First-principles data

When Cr_{Al} in sapphire (Al2O3) (charge +1, spin 1, about C1 symmetry, nucleus: O with 1 Cr at 1.87 Å and 3 Al at 1.88 to 2.01 Å, 1.87 Å from the atom with the most spin) is calculated with PBEsol on HSE06 geometries, the ¹⁷O isotropic hyperfine coupling constant is 2.64 MHz, the A_dip(¹⁷O) (A∥ = A_iso + 2A_dip) is 2.22 MHz, the ¹⁷O nuclear quadrupole coupling e²Qq/h is -2.49 MHz and the Voronoi atomic spin population ρ is 0.033 electrons. We ran r2SCAN on HSE06 geometries on Os_{Ga} in beta-Ga2O3 (charge +1, spin 1, on the Ga site with 6 O at a mean 2.00 Å, about Cs symmetry, nucleus: O with 3 Ga at 1.90 to 2.17 Å and 1 Os at 1.98 Å, 1.98 Å from the atom with the most spin) (remark: in a test radical the isotropic part was over 25% off the all-electron value) and found that its ¹⁷O isotropic hyperfine coupling constant is -4.95 MHz and its A_dip(¹⁷O) (A∥ = A_iso + 2A_dip) is 2.86 MHz. When Y_{Zr}-V_{O} in ordered Hf0.5Zr0.5O2 (Pc) (polar orthorhombic phase, Hf and Zr in alternate (001) planes, charge +2, spin 1/2, on the O site with 1 Hf and 2 Zr at a mean 2.11 Å, about C1 symmetry, nucleus: O with 1 Zr at 2.13 Å, 2 Hf at 2.18 Å and 1 Y at 2.79 Å, 2.62 Å from the atom with the most spin) is calculated with r2SCAN on HSE06 geometries (remark: in a test radical the isotropic part was over 25% off the all-electron value), the ¹⁷O isotropic hyperfine coupling constant is -10.4 MHz and the A_dip(¹⁷O) (A∥ = A_iso + 2A_dip) is -7.29 MHz. When Ga_{Mg}-N_{O} in cubic magnesium oxide MgO (Fm-3m) (charge +1, spin 1/2, about C2v symmetry, nucleus: O with 6 Mg at 2.08 to 2.11 Å, 3.04 Å from the atom with the most spin, mean of 4 alike) is calculated with PBEsol on HSE06 geometries, the ¹⁷O isotropic hyperfine coupling constant is 0.06 MHz, the A_dip(¹⁷O) (A∥ = A_iso + 2A_dip) is -2.05 MHz, the ¹⁷O nuclear quadrupole coupling e²Qq/h is 0.17 MHz and the Voronoi atomic spin population ρ is 0.011 electrons. When Si_{Hf}-Ta_{Hf} in ferroelectric orthorhombic HfO2 (charge -2, spin 1/2, about C1 symmetry, nucleus: O with 1 Ta at 1.99 Å and 2 Hf at 2.05 to 2.15 Å, 1.99 Å from the atom with the most spin) is calculated with DD-PBE0 on HSE06 geometries (remark: the electron may be partly the host's own), the ¹⁷O isotropic hyperfine coupling constant is 2.81 MHz, the A_dip(¹⁷O) (A∥ = A_iso + 2A_dip) is -2.75 MHz, the ¹⁷O nuclear quadrupole coupling e²Qq/h is 1.79 MHz and the Voronoi atomic spin population ρ is 0.028 electrons. We ran hybrid DFT (HSE06) on Al_{Si}-H_{i} in zircon-type ZrSiO4 (charge -1, spin 1/2, about C1 symmetry, nucleus: O with 1 Si at 1.61 Å and 2 Zr at 2.17 to 2.19 Å, 2.17 Å from the atom with the most spin) (remark: this charge is never the stable one) and found that its ¹⁷O isotropic hyperfine coupling constant is 5.18 MHz, its A_dip(¹⁷O) (A∥ = A_iso + 2A_dip) is -2.08 MHz, its Voronoi atomic spin population ρ is 0.043 electrons, its s-projected spin magnetization within the atom's PAW sphere is -0.001 electrons and its Np↑ − Np↓ in the atom's PAW sphere is 0.003 electrons. When Al_{Y}-Ge_{Y} in cubic Y2O3 (Ia-3) (charge 0, spin 1/2, on the Y site with 6 O at a mean 2.28 Å and the Y site with 6 O at a mean 2.28 Å, about C1 symmetry, nucleus: O with 1 Ge at 1.86 Å and 3 Y at 2.36 to 2.47 Å, 1.86 Å from the atom with the most spin) is calculated with PBEsol on HSE06 geometries (remark: this charge is never the stable one), the ¹⁷O isotropic hyperfine coupling constant is -34.0 MHz, the A_dip(¹⁷O) (A∥ = A_iso + 2A_dip) is -9.61 MHz, the ¹⁷O nuclear quadrupole coupling e²Qq/h is -4.58 MHz and the Voronoi atomic spin population ρ is 0.065 electrons. When Al_{Ge}-Al_{Ge} in tetragonal GeO2 (charge -1, spin 1/2, about Cs symmetry, nucleus: O with 2 Ge at 1.85 to 1.87 Å and 1 Al at 1.91 Å, 2.67 Å from the atom with the most spin, mean of 2 alike) is calculated with DD-PBE0 on HSE06 geometries, the ¹⁷O isotropic hyperfine coupling constant is -5.18 MHz, the A_dip(¹⁷O) (A∥ = A_iso + 2A_dip) is -4.88 MHz, the ¹⁷O nuclear quadrupole coupling e²Qq/h is 6.89 MHz and the Voronoi atomic spin population ρ is 0.025 electrons. When Be_{C}-O_{C} in cubic C (Fd-3m) (charge +1, spin 1/2, about Cs symmetry, nucleus: O with 3 C at 1.59 to 1.61 Å and 1 Be at 1.64 Å, part of the defect, 2.73 Å from the atom with the most spin) is calculated with PBEsol on HSE06 geometries, the ¹⁷O isotropic hyperfine coupling constant is 2.92 MHz, the A_dip(¹⁷O) (A∥ = A_iso + 2A_dip) is -1.26 MHz, the ¹⁷O nuclear quadrupole coupling e²Qq/h is 8.00 MHz and the Voronoi atomic spin population ρ is 0.007 electrons. We ran DD-PBE0 on HSE06 geometries on Ge_{Zr}-Nb_{Zr} in monoclinic ZrO2 (charge 0, spin 1/2, about C1 symmetry, nucleus: O with 3 Zr at 2.09 to 2.17 Å, 2.54 Å from the atom with the most spin) (remark: this charge is never the stable one) and found that its ¹⁷O isotropic hyperfine coupling constant is -36.1 MHz, its A_dip(¹⁷O) (A∥ = A_iso + 2A_dip) is -5.49 MHz, its ¹⁷O nuclear quadrupole coupling e²Qq/h is -1.20 MHz and its Voronoi atomic spin population ρ is 0.046 electrons. When F_{O}-Hf_{Si} in low quartz (SiO2) (charge 0, spin 1/2, about C1 symmetry, nucleus: O with 1 Si at 1.60 Å and 1 Hf at 1.91 Å, 4.58 Å from the atom with the most spin) is calculated with r2SCAN on HSE06 geometries (remark: this charge is never the stable one; in a test radical the isotropic part was over 25% off the all-electron value), the ¹⁷O isotropic hyperfine coupling constant is -17.7 MHz and the A_dip(¹⁷O) (A∥ = A_iso + 2A_dip) is -3.43 MHz. We ran hybrid DFT (HSE06) on N_{O}-H_{i} in hexagonal La2O3 (charge +1, spin 1/2, on the O site with 6 La at a mean 2.73 Å, about C1 symmetry, nucleus: O with 4 La at 2.39 to 2.49 Å and 1 H at 2.41 Å, 3.02 Å from the atom with the most spin) (remark: this charge is never the stable one) and found that its ¹⁷O isotropic hyperfine coupling constant is -4.54 MHz, its A_dip(¹⁷O) (A∥ = A_iso + 2A_dip) is -5.01 MHz, its ¹⁷O nuclear quadrupole coupling e²Qq/h is -1.02 MHz, its quadrupole asymmetry parameter is 0.50, its Voronoi atomic spin population ρ is 0.028 electrons and its s-projected spin magnetization within the atom's PAW sphere is 0.001 electrons. We ran r2SCAN on HSE06 geometries on Tc_{Ti} in tetragonal SrTiO3 (charge -1, spin 1, about C2h symmetry, nucleus: O with 1 Ti at 1.86 Å, 1 Tc at 2.02 Å and 4 Sr at 2.75 to 2.80 Å, 2.02 Å from the atom with the most spin, mean of 2 alike) (remark: some of the distortion may be the host's own; in a test radical the isotropic part was over 25% off the all-electron value) and found that its ¹⁷O isotropic hyperfine coupling constant is -2.35 MHz and its A_dip(¹⁷O) (A∥ = A_iso + 2A_dip) is 2.05 MHz. When N_{O}-Zn_{In} in bixbyite In2O3 (charge +3, spin 1/2, on the In site with 6 O at a mean 2.19 Å, about C1 symmetry, nucleus: O with 1 N at 1.33 Å and 2 In at 2.29 to 2.31 Å, 1.33 Å from the atom with the most spin, mean of 2 alike) is calculated with PBEsol on HSE06 geometries, the ¹⁷O isotropic hyperfine coupling constant is -7.67 MHz, the A_dip(¹⁷O) (A∥ = A_iso + 2A_dip) is -26.6 MHz, the ¹⁷O nuclear quadrupole coupling e²Qq/h is -10.7 MHz and the Voronoi atomic spin population ρ is 0.158 electrons. When F_{O}-La_{Hf} in zircon-type HfSiO4 (charge -1, spin 1/2, about Cs symmetry, nucleus: O with 1 Si at 1.64 Å and 2 Hf at 2.08 to 2.18 Å, 1.64 Å from the atom with the most spin) is calculated with r2SCAN on HSE06 geometries (remark: this charge is never the stable one; in a test radical the isotropic part was over 25% off the all-electron value), the ¹⁷O isotropic hyperfine coupling constant is -95.9 MHz and the A_dip(¹⁷O) (A∥ = A_iso + 2A_dip) is -9.97 MHz.